the transition state of the gas-phase ligand exchange InCl3 + GeH4 → InHCl2 + GeH3Cl, singlet path by ωB97X-D3(BJ) -> r(Ge–Cl) for the bond being formed 2.53 Å, Ge–Cl Mayer bond order (forming bond) 0.48
saddle point for the gas-phase GeCl4 + CH3CH(CH3)OH → GeCl3OCH(CH3)2 + HCl protonolysis reaction, singlet reaction channel by ωB97X-D3(BJ) -> r_Ge–Cl (breaking bond) 2.76 Å, MBO of the breaking Ge–Cl bond 0.40, r_H–O (breaking bond) 1.13 Å, MBO of the breaking H–O bond 0.53, r(Ge–O) for the bond being formed 1.85 Å, Ge–O Mayer bond order (forming bond) 0.77
the gas-phase abstraction BCl3 + GeH3 → BCl2 + GeH3Cl by ωB97X-D3(BJ) -> length of the new germanium–chlorine bond in the second reaction product 2.15 Å, Ge–Cl Mayer bond order in the second product (new bond) 1.01, Hirshfeld charge of the germanium atom in the second product 0.33 e
NbCl5 + GeH4 → NbHCl4 + GeH3Cl TS (ligand exchange, gas phase), singlet reaction channel by ωB97X-D3(BJ) -> r(Ge–Cl) for the bond being formed 2.46 Å, Ge–Cl Mayer bond order (forming bond) 0.49